Simulation summary

LaIClF [R3m]
functional: r2SCAN+rVV10
energy offset between the first and second valence bands: 0.00 eV

SrPtH<sub>2</sub>Cl<sub>8</sub> [P-1]
functional: r2SCAN+rVV10
energy offset between the first and second valence bands: 0.38 eV

Ba2SrIn2O6 [I4/mmm]
functional: r2SCAN
energy offset between the first and second valence bands: 0.06 eV

SrMo<sub>2</sub>O<sub>4</sub>(PO<sub>4</sub>)<sub>2</sub> [P2<sub>1</sub>/c]
functional: r2SCAN
energy offset between the first and second valence bands: 0.00 eV

MgHfCl6 [P-31c]
functional: r2SCAN+rVV10
energy offset between the first and second valence bands: 0.04 eV

CdZn<sub>2</sub>O<sub>3</sub> [Cc]
functional: r2SCAN
energy offset between the first and second valence bands: 0.00 eV

FrCu<sub>2</sub>BrCl<sub>2</sub> [P2<sub>1</sub>/m]
functional: r2SCAN+rVV10
energy offset between the first and second valence bands: 0.00 eV

CsMg<sub>2</sub>P<sub>3</sub>O<sub>10</sub> [Pbcn]
functional: r2SCAN
energy offset between the first and second valence bands: 0.00 eV

Rb2PtI6 [Fm-3m]
functional: r2SCAN+rVV10
energy offset between the first and second valence bands: 0.00 eV

C<sub>5</sub>H<sub>10</sub>ClN<sub>3</sub> [P2<sub>1</sub>/c]
functional: r2SCAN+rVV10
energy offset between the first and second valence bands: 0.00 eV

Rb<sub>4</sub>Mg<sub>3</sub>H<sub>10</sub> [I4/mmm]
functional: r2SCAN
energy offset between the first and second valence bands: 0.14 eV

NaPaAs<sub>2</sub> [R-3m]
functional: r2SCAN+rVV10
energy offset between the first and second valence bands: 0.28 eV